crystal & space group & case & observed & theory & remark & result \\
\hline
tetragonal GaNiZn2Sb2 & P-4m2 & m/n superlattice, m = 1, n = 1 & - & PBEsol & - & electronic density of states near the Fermi level (within about 0.4 eV) 0.396 states/eV per atom \\
1T-TiS2 & - & - & - & rev-vdW-DF2 & - & electronic density of states near the Fermi level (within about 0.4 eV) 0.216 states/eV per atom \\
tetragonal Si6GeCSn4 & P-4m2 & m/n superlattice, m = 1, n = 1 & - & SCAN & - & electronic density of states near the Fermi level (within about 0.4 eV) 0.194 states/eV per atom \\
hcp Ag & - & - & Ag (Fm-3m): plasma energy = 9.2 eV (optical constants), plasma energy = 9.2 eV (Drude fit with constant interband permittivity), plasma energy = 9.12 eV (Drude model) & PBE & - & electronic density of states near the Fermi level (within about 0.4 eV) 0.280 states/eV per atom; direction-averaged Drude plasma frequency 8.921 eV; ω_p (basal plane) 8.947 eV; Drude plasma energy ħω_p along the c axis 8.870 eV; ρλ along the c-axis 9.069 10⁻¹⁶ Ω m² \\
trigonal SnSTe & P3m1 & - & - & r2SCAN+D3(BJ) & - & electronic density of states near the Fermi level (within about 0.4 eV) 0.342 states/eV per atom \\
dhcp Al & P63/mmc & - & - & PBEsol & - & electronic density of states near the Fermi level (within about 0.4 eV) 0.414 states/eV per atom \\
hexagonal SrTl2 & P63/mmc & - & - & PBEsol & - & electronic density of states near the Fermi level (within about 0.4 eV) 0.292 states/eV per atom \\
TiSe & Pnma & - & - & PBEsol & doubtful: the average over energy may be far from the value at the Fermi level itself, and can even change the other way & electronic density of states near the Fermi level (within about 0.4 eV) 0.615 states/eV per atom \\
CuNi & P4/mmm & 3 + 3 superlattice & - & PBE & - & electronic density of states near the Fermi level (within about 0.4 eV) 0.941 states/eV per atom; degree of spin polarisation around E_F -48.48 %; largest single-site spin moment (m_max) 0.607 Bohr magnetons; direction-averaged Drude plasma frequency 5.778 eV; ω_p (basal plane) 5.848 eV; Drude plasma energy ħω_p along the c axis 5.635 eV \\
monoclinic TiTaWVC2 & Pm & m/n superlattice, m = 2, n = 2 & - & PBE & doubtful: the average over energy may be far from the value at the Fermi level itself, and can even change the other way & electronic density of states near the Fermi level (within about 0.4 eV) 0.469 states/eV per atom \\
tetragonal TiCrN2 & P4/nmm & m/n superlattice, m = 4, n = 4 & - & PBE & not the ground state & electronic density of states near the Fermi level (within about 0.4 eV) 0.570 states/eV per atom; degree of spin polarisation around E_F 28.44 %; largest single-site spin moment (m_max) 2.376 Bohr magnetons \\
trigonal Pb4MnFeSe4Te2 & P3m1 & m/n superlattice, m = 1, n = 1 & - & PBEsol & - & electronic density of states near the Fermi level (within about 0.4 eV) 0.452 states/eV per atom; degree of spin polarisation around E_F -39.38 %; largest single-site spin moment (m_max) 4.204 Bohr magnetons \\
ZrTiSi2 & P21/m & - & - & PBEsol & - & electronic density of states near the Fermi level (within about 0.4 eV) 0.371 states/eV per atom \\
tetragonal Ti2TaNbRu4 & P4/mmm & m/n superlattice, m = 2, n = 2 & - & PBE & - & electronic density of states near the Fermi level (within about 0.4 eV) 0.748 states/eV per atom \\
monoclinic Hf2Ti2CN & P2 & m/n superlattice, m = 2, n = 2 & - & PBEsol & - & electronic density of states near the Fermi level (within about 0.4 eV) 0.541 states/eV per atom \\
hexagonal ZrTiCl2F2 & P-6m2 & m/n superlattice, m = 1, n = 1 & - & LDA & - & electronic density of states near the Fermi level (within about 0.4 eV) 0.810 states/eV per atom; degree of spin polarisation around E_F 26.26 %; largest single-site spin moment (m_max) 0.695 Bohr magnetons \\
tetragonal Eu2STe & P4/mmm & - & - & PBE & - & electronic density of states near the Fermi level (within about 0.4 eV) 0.198 states/eV per atom; degree of spin polarisation around E_F 83.03 %; largest single-site spin moment (m_max) 7.043 Bohr magnetons \\
monoclinic NbCr2RuCN & Pm & m/n superlattice, m = 2, n = 2 & - & r2SCAN & doubtful: a missing or small moment may come from starting with too little spin, or none & electronic density of states near the Fermi level (within about 0.4 eV) 0.620 states/eV per atom \\
orthorhombic AgPd & Pmmm & m/n superlattice, m = 3, n = 3 & - & PBE & doubtful & electronic density of states near the Fermi level (within about 0.4 eV) 0.676 states/eV per atom \\
Fe2SeTe & P-6m2 & - & - & RPBE & - & electronic density of states near the Fermi level (within about 0.4 eV) 1.039 states/eV per atom; degree of spin polarisation around E_F -43.69 %; largest single-site spin moment (m_max) 2.238 Bohr magnetons \\
hexagonal V4C2AsP & P-6m2 & m/n superlattice, m = 1, n = 1 & - & MS2 & - & electronic density of states near the Fermi level (within about 0.4 eV) 0.489 states/eV per atom \\
monoclinic V2TaTiC4 & P2/m & m/n superlattice, m = 1, n = 1 & - & LAK & doubtful: the average over energy may be far from the value at the Fermi level itself, and can even change the other way & electronic density of states near the Fermi level (within about 0.4 eV) 0.403 states/eV per atom \\
tulameenite (FePt2Cu) & - & - & - & PBE & not the ground state & electronic density of states near the Fermi level (within about 0.4 eV) 0.743 states/eV per atom; degree of spin polarisation around E_F -52.05 %; largest single-site spin moment (m_max) 3.200 Bohr magnetons \\
cubic Pt & Fm-3m & - & - & PW91 & - & electronic density of states near the Fermi level (within about 0.4 eV) 1.566 states/eV per atom \\